Computed values

## Li4SSe (P4/mmm), (101) surface, 16.7 Å film
DFT-PBEsol results
ionization potential: 4.51 eV

## InBiSe2 (R-3m), (10-10) surface, 11.0 Å film
TASK results
ionization potential: 4.16 eV

## Cs4RuO4, (010) film, about 13 Å thick (on the ordered crystal's own axes)
DFT (r2SCAN) results
ionization potential: 3.03 eV

## (11-20)-oriented trigonal In2Ga2PSb3 surface (No. 156), slab thickness = 10.8 Å
HISS+SOC results
ionization potential: 5.11 eV